Calculated properties

GaAl4P5 (I-4m2) by revPBE+D3(BJ) (remark: doubtful: it includes the strain energy of another functional's geometry) => energy of formation -0.5 eV per atom
PbZnSSe (P3m1) by PBEsol+D3(BJ) (remark: doubtful: it includes the strain energy of another functional's geometry) => energy of formation -0.4 eV per atom
cubic AuCo₃ (Pm3̄m, #221) by MACE-MPA-0 (machine-learned potential) => energy of formation 0.2 eV per atom
orthorhombic Sn₂S₃Se (Pmc2₁, #26), two-dimensional structure, 1L by PET-OMat-S+D3(BJ) (machine-learned potential) => energy of formation -0.4 eV per atom
trigonal HfSiC₂ (P3m1, #156) by PET-OMat-S (machine-learned potential) => energy of formation -0.1 eV per atom
CsRbNi2Cl6 (P-6m2) by MACE-MPA-0+D3(BJ) (machine-learned potential) => energy of formation -1.4 eV per atom
tetragonal ZrHfLaNaO₆ (I4̄, #82) by PBE => energy of formation -3.2 eV per atom
rhombohedral Al₂BiTiO₆ (R3, #146) by r2SCAN (remark: doubtful: it includes the strain energy of another functional's geometry) => energy of formation -2.7 eV per atom
hexagonal WS₂ (P6₃/mmc, #194) by LDA (remark: doubtful: it includes the strain energy of another functional's geometry) => energy of formation -1.0 eV per atom [measured: formation enthalpy = -259.4 kJ/mol (hexagonal, 298 K)]
rhombohedral Ga₅PAs₄ (R3m, #160) by MACE-MPA-0 (machine-learned potential) => energy of formation -0.4 eV per atom
orthorhombic Hf₂SrBaO₆ (Cmcm, #63) by MACE-MPA-0+D3(BJ) (machine-learned potential) => energy of formation -3.6 eV per atom
hexagonal ZrHfN₂ (P6̄m2, #187) by LDA (remark: doubtful: it includes the strain energy of another functional's geometry) => energy of formation -2.4 eV per atom
Sc3B5P8 (Pm) by PBEsol => energy of formation -0.4 eV per atom
cubic Pb₃MgCa₄Ge₄ (P4̄3m, #215) by PBE => energy of formation -0.3 eV per atom
rock-salt CdS by PBE (remark: doubtful: it includes the strain energy of another functional's geometry) => energy of formation -0.5 eV per atom [measured: CdS (greenockite, P63mc): formation enthalpy = -161.9 kJ/mol, or -0.839 eV/atom (298.15 K)]
HfTiSi4 (F222) by PBE => energy of formation -0.5 eV per atom